Crystal	Space group	Case	Theory	Remark	Result	experimental value
Ir4Co6AgRh	Fmm2	-	PET-OMat-S (machine-learned potential)	-	transverse acoustic velocity v_T in polycrystalline form 2.675 km s⁻¹; θ_D from the mean sound velocity 375.5 K	-
elemental bismuth (Bi)	P63/mmc, No. 194	(11-20) facet, 10.7 Å slab	GAM	-	electron work function 3.83 eV	Bi (rhombohedral, R-3m): work function 4.34 eV
zeta-diniobium pentoxide	-	Er on the Nb site, 1 out of 8	DD-RSH-CAM	doubtful: the run may have ended in a false, metastable or unconverged electronic or spin state	computed largest spacing between adjacent energy levels near the Fermi level 2.659 eV; computed energy separation between the highest filled and lowest empty states 2.659 eV; largest atomic spin magnetic moment 3.823 Bohr magnetons	Nb2O5 (phase not stated): band gap 3.4 eV (n-type)
NaHgPO4	Cmcm, No. 63	Si on the P site, 1 out of 4	B3LYP	-	computed largest spacing between adjacent energy levels near the Fermi level 1.619 eV; cell spin magnetic moment 1 Bohr magnetons; largest atomic spin magnetic moment 0.405 Bohr magnetons	-
Hf6CN5	R-3, No. 148	As on the N site (site 1 of 3), 1 out of 20	WC	-	mean density of states in a window of roughly ±0.4 eV centred on E_F 0.231 states/eV per atom	-
Zr3Nb2N5	C2/m	-	HSE12	-	computed E_gap 0.00 eV	-
GaAlBAs3	Pm, No. 6	S on the As site (site 6 of 6), 1 out of 24	GGA-PBEsol	doubtful: the cell may not be fully relaxed	mean distance between the dopant and its 2 nearest neighbours 2.041 Å	-
WRu2	C2/c, No. 15	-	HSE06 hybrid DFT	-	mean density of states in a window of roughly ±0.4 eV centred on E_F 0.545 states/eV per atom	-